Simulation summary

Q: What does DD-r²SCANH with spin-orbit coupling give for Y2ZrO5 in No. 15?
A: The calculated band gap is 5.86 eV.

Task: estimate the HSE06 result for ScAl3N4 in No. 8.
Answer: calculated band gap 5.06 eV

Q: What does r2SCAN give for MgGaAlS4 in No. 82?
A: The calculated band gap is 3.65 eV.

Task: estimate the TASK result for Zn2TiO4 (zinc orthotitanate) in No. 95.
Answer: calculated band gap 3.15 eV
When Zn2TiO4 (cubic inverse spinel, Fd-3m) is measured, the optical gap is 3.44 eV (direct Tauc plot, phase assigned within multiphase powder, diffuse reflectance Tauc plot).